Calculated properties

At the HSE06+BSE level, PbTiAs$_2$O$_8$ in C2/m shows a lowest direct exciton binding energy of 0.874 eV, an optical reflectivity at a wavelength of 589 nm of 13.80 % and a n at 589 nm of 2.182.
At the HSE06+BSE level, C$_5$H$_3$ClN$_2$O$_2$ in P1 (under an applied pressure of 4 GPa) shows a lowest direct exciton binding energy of 2.344 eV and a spectral position of the lowest-energy bright exciton of 2.666 eV.
According to G0W0+BSE, CO2 in Pbcn has a lowest direct exciton binding energy of 4.584 eV and a refractive index n at 589 nm with electron-hole interaction of 1.412. Experiment gives CO2 (cubic) a refractive index of 1.4 (at 589 nm, solid CO2).
According to HSE06+BSE, Be2Br3I in Cm has a lowest direct exciton binding energy of 1.461 eV, a spectral position of the lowest-energy bright exciton of 5.396 eV and a refractive index n at 589 nm with electron-hole interaction of 1.917.